First-principles data

DFT (r2SCAN) gives YSc3AlN5 (Imm2) (remark: doubtful) an effective mass of electrons of 0.30 m_0.